Calculated properties

Crystal & Symmetry & Case & Method & Work function [eV] \\
\hline
orthorhombic NdMg$_{2}$Ga$_{4}$ intermetallic & Immm & (112) surface & DFT (r2SCAN) & 3.96 \\
CuSi & Immm & (001) surface & DFT-PBEsol & 4.15 \\
AuGa & Pnma & (110) surface & RPBE & 4.21 \\
antiperovskite Co$_{3}$GaN(310) surface & - & - & DFT (r2SCAN) & 4.50 \\
Th3Ge2 & P4/mbm & (310) surface & DFT (r2SCAN) & 3.26 \\
monoclinic sodium tin selenide NaSn$_{2}$Se$_{3}$(10$\bar{1}$) surface & C2/m & - & r2SCAN+rVV10 & 4.45 \\
orthorhombic Ca$_{3}$Pd$_{2}$Al$_{9}$ intermetallic & Immm & (100) surface & r2SCAN+rVV10 & 3.96 \\
HfTa2C2 & Immm & (103) surface & DFT-PBEsol & 3.94 \\
orthorhombic TaNi$_{2}$Ru intermetallic & Cmcm & (001) surface & DFT (r2SCAN) & 4.97 \\
hexagonal Ta$_{2}$AuAl$_{3}$ intermetallic & P6$_{3}$/mmc & (11$\bar{2}$0) surface & DFT (r2SCAN) & 4.53 \\
rhombohedral hafnium gallium carbide Hf$_{5}$Ga$_{2}$C$_{3}$(01$\bar{1}$2) surface & R$\bar{3}$m & - & DFT (r2SCAN) & 3.69 \\
CaAg2Bi2 & P4/nmm & (001) surface & r2SCAN+rVV10 & 4.54 \\
Nb6InAl & Pm-3 & (210) surface & DFT (r2SCAN) & 3.99 \\
orthorhombic HfZrIr intermetallic & Fmmm & (011) surface & DFT (r2SCAN) & 3.89 \\
hexagonal neodymium palladium antimonide NdPdSb(10$\bar{1}$3) surface & P6$_{3}$/mmc & - & DFT (r2SCAN) & 3.05 \\
Zr5Ge2Sb2 & Cmcm & (100) surface & DFT (r2SCAN) & 4.27 \\